Simulation summary

Within LAK on r2SCAN geometries, a Zn atom (bonded to 4 O; 3.99 Å from the defect) at an O vacancy (charge +2; the missing O was bonded to 2 In and 1 Ga; nearest metals In at 2.1 Å, In at 2.3 Å, Ga at 2.7 Å, Ga at 3.3 Å and Ga at 3.9 Å) in InGaZnO4 in a low-density amorphous state at 4.75 g/cm³ (remark: such values missed their lab check; a learned potential made the glass) is found to have a nuclear quadrupole coupling constant C_Q of ⁶⁷Zn of 22.9 MHz. Within LAK on r2SCAN geometries, a Zn atom (bonded to 4 O; to 5 O without the defect; 2.04 Å from the defect) at an O vacancy (charge +2; the missing O was bonded to 1 In and 3 Zn; nearest metals Zn at 2.0 Å, Zn at 2.0 Å, Zn at 2.3 Å, In at 2.4 Å and In at 3.3 Å) in amorphous In-Ga-Zn oxide (In:Ga:Zn = 1:1:2) (remark: such values missed their lab check; a learned potential made the glass; includes a lasting rearrangement of the glass) is found to have a nuclear quadrupole coupling constant C_Q of ⁶⁷Zn of 31.1 MHz.